| Crystal | Case | Theory | Remark | Result |
|---|---|---|---|---|
| rutile GeO2 | Si–vacancy complex (Si_{Ge}–V_{O}), charge +1, spin 1/2, about C2v symmetry, nucleus: O with 3 Ge at 1.88 to 1.90 Å, 1.88 Å from the atom with the most spin, mean of 2 alike | r²SCAN on HSE06 geometries | this charge is never the stable one; in a test radical the isotropic part was over 25% off the all-electron value | Fermi contact hyperfine coupling a_iso of ¹⁷O -26.3 MHz; anisotropic part b of the ¹⁷O hyperfine interaction (A∥ = a_iso + 2b) -4.09 MHz |
| InGaZnO4 (amorphous, low density, 4.75 g/cm³) | O atom (neighbours Zn at 1.99 Å (which has 4 O), In at 2.03 Å (5 O), In at 2.08 Å (5 O)), defect-free, quenched sample 7, 1 eV broadening, energy scale calibrated to ZnO's measured peak | LAK with a full core hole on r²SCAN geometries | not checked against measurements; a learned potential made the glass | O K-edge absorption cross section at the 1st of 3 peaks 0.93 Mb; O K-edge absorption cross section at the 2nd of 3 peaks 0.54 Mb; O K-edge absorption cross section at the 3rd of 3 peaks 0.36 Mb |